DFT results

r2SCAN run on Sc5Zr3 in Pmn21, #31 finished: Sc 3d orbital occupancy per atom = 1.8, barycentre of the filled part of the Sc 3d band referenced to the Fermi energy = -0.93 eV, Zr 4d orbital occupancy per atom = 3.2, barycentre of the filled part of the Zr 4d band referenced to the Fermi energy = -1.12 eV
r2SCAN run on V6WGe in Amm2 finished: V 3d orbital occupancy per atom = 4.0, barycentre of the filled part of the V 3d band referenced to the Fermi energy = -1.44 eV, W 5d orbital occupancy per atom = 5.1, barycentre of the filled part of the W 5d band referenced to the Fermi energy = -2.29 eV, Ge 4s orbital occupancy per atom = 1.4, barycentre of the filled part of the Ge 4s band referenced to the Fermi energy = -9.65 eV
r2SCAN run on CaMg11Rh in C2/m finished: Rh 4d orbital occupancy per atom = 9.0, barycentre of the filled part of the Rh 4d band referenced to the Fermi energy = -2.05 eV
r2SCAN run on Nb3Al3N in Fd-3m, #227 finished: Nb 4d orbital occupancy per atom = 4.1, barycentre of the filled part of the Nb 4d band referenced to the Fermi energy = -2.63 eV, Al 3p orbital occupancy per atom = 2.2, barycentre of the filled part of the Al 3p band referenced to the Fermi energy = -4.00 eV, N 2p orbital occupancy per atom = 4.0, barycentre of the filled part of the N 2p band referenced to the Fermi energy = -5.44 eV
r2SCAN run on CsErP2O7 in P21/c, #14 finished: O 2p orbital occupancy per atom = 5.0, DOS-weighted average of E − E_VBM over occupied O 2p states = -2.55 eV
r2SCAN+rVV10 run on LiPbInCl6 in P-31c finished: Cl 3p orbital occupancy per atom = 5.5, DOS-weighted average of E − E_VBM over occupied Cl 3p states = -1.76 eV
r2SCAN+U run on TlFeCr2O8 in C2/m, #12 finished: Cr 3d orbital occupancy per atom = 3.9, DOS-weighted average of E − E_VBM over occupied Cr 3d states = -3.71 eV, O 2p orbital occupancy per atom = 4.7, DOS-weighted average of E − E_VBM over occupied O 2p states = -2.30 eV
r2SCAN+rVV10 run on C17H14ClFN2O in P-1, #2 finished: C 2p orbital occupancy per atom = 2.8, DOS-weighted average of E − E_VBM over occupied C 2p states = -5.15 eV, H 1s orbital occupancy per atom = 0.7, DOS-weighted average of E − E_VBM over occupied H 1s states = -5.78 eV, O 2p orbital occupancy per atom = 4.7, DOS-weighted average of E − E_VBM over occupied O 2p states = -3.10 eV
r2SCAN run on Y3RhPt8 in R3m, #160 finished: Y 4d orbital occupancy per atom = 2.0, barycentre of the filled part of the Y 4d band referenced to the Fermi energy = -3.12 eV, Rh 4d orbital occupancy per atom = 8.4, barycentre of the filled part of the Rh 4d band referenced to the Fermi energy = -1.54 eV, Pt 5d orbital occupancy per atom = 8.9, barycentre of the filled part of the Pt 5d band referenced to the Fermi energy = -3.57 eV
r2SCAN run on HfZr2Al in P4/mmm, #123 finished: Hf 5d orbital occupancy per atom = 2.9, barycentre of the filled part of the Hf 5d band referenced to the Fermi energy = -1.46 eV, Zr 4d orbital occupancy per atom = 3.1, barycentre of the filled part of the Zr 4d band referenced to the Fermi energy = -1.57 eV, Al 3p orbital occupancy per atom = 2.3, barycentre of the filled part of the Al 3p band referenced to the Fermi energy = -2.59 eV
r2SCAN run on Pd2Pt9In in P4/mmm, #123 finished: In 5p orbital occupancy per atom = 2.1, barycentre of the filled part of the In 5p band referenced to the Fermi energy = -4.86 eV
r2SCAN+rVV10 run on NaPb2CeS4 in P2/m finished: S 3p orbital occupancy per atom = 4.7, DOS-weighted average of E − E_VBM over occupied S 3p states = -3.07 eV
r2SCAN run on Ca2GaRhO5 in Cmc21, #36 finished: Ga 4s orbital occupancy per atom = 0.5, DOS-weighted average of E − E_VBM over occupied Ga 4s states = -6.91 eV, Ga 4p orbital occupancy per atom = 0.7, DOS-weighted average of E − E_VBM over occupied Ga 4p states = -5.03 eV, Rh 4d orbital occupancy per atom = 7.4, DOS-weighted average of E − E_VBM over occupied Rh 4d states = -2.26 eV
r2SCAN+U run on Fe2PtO6 in Pnnm, #58 finished: Fe 3d orbital occupancy per atom = 5.6, barycentre of the filled part of the Fe 3d band referenced to the Fermi energy = -5.86 eV, Pt 5d orbital occupancy per atom = 7.3, barycentre of the filled part of the Pt 5d band referenced to the Fermi energy = -4.53 eV, O 2p orbital occupancy per atom = 4.9, barycentre of the filled part of the O 2p band referenced to the Fermi energy = -3.46 eV
r2SCAN run on V2IrPt5 in Amm2, #38 finished: V 3d orbital occupancy per atom = 3.8, barycentre of the filled part of the V 3d band referenced to the Fermi energy = -2.48 eV, Ir 5d orbital occupancy per atom = 7.9, barycentre of the filled part of the Ir 5d band referenced to the Fermi energy = -3.42 eV, Pt 5d orbital occupancy per atom = 8.9, barycentre of the filled part of the Pt 5d band referenced to the Fermi energy = -4.06 eV
r2SCAN run on BaAgAu2Ga2 in P-3m1, #164 finished: Ba 5p orbital occupancy per atom = 6.0, barycentre of the filled part of the Ba 5p band referenced to the Fermi energy = -13.82 eV, Ag 4d orbital occupancy per atom = 9.8, barycentre of the filled part of the Ag 4d band referenced to the Fermi energy = -4.85 eV, Au 5d orbital occupancy per atom = 9.6, barycentre of the filled part of the Au 5d band referenced to the Fermi energy = -4.93 eV